Computed values

crystal & space group & case & method & remark & result \\
\hline
Ti₂CrCo intermetallic & Fm-3m & (110) slab, film thickness 6.3 Å & DFT (r2SCAN) & doubtful & γ_surf 2.00 J m-2 \\
barium vanadium oxide BaV₃O₈ & R-3 & Cl_O center (3-fold site), on 1 of 24 sublattice sites & AM05 & doubtful: it includes the strain energy of another functional's geometry & substitution energy 2.00 eV \\